Computed values

alpha-quartz SiO2, pair made of a fluorine interstitial and a substitutional aluminum impurity at the silicon site, charge -1, spin 1/2, about C1 symmetry, nucleus: Si with 4 O at 1.63 to 1.70 Å and 1 F at 1.75 Å, 1.7 Å from the atom with the most spin by r²SCAN on HSE06 geometries (remark: the isotropic part lacks core polarization) => Fermi-contact hyperfine coupling a for silicon-29 26.4 MHz, ²⁹Si dipolar hyperfine coupling T (A∥ = a_iso + 2T) -1.08 MHz
amorphous WO3 surface bearing 4.1 OH groups per square nanometer, a model of the native oxide on W metal, reaction [C2H3O2]* + HfCl4 → Cl* + [C2H3O2]HfCl3 at a full inhibitor layer of acetic acid (bound by AcOH + OH* → C2H3O2* + H2O; 3.4 per nm²), less one molecule per cell,, 1.46 nm² cell by HSE06-D3(BJ)//r²SCAN+rVV10 (remark: not checked against measurements; a structure isn't fully relaxed; from a constrained structure, not a true saddle; one patch of a glass that a learned potential made) => activation energy from the adsorbed state 1.43 eV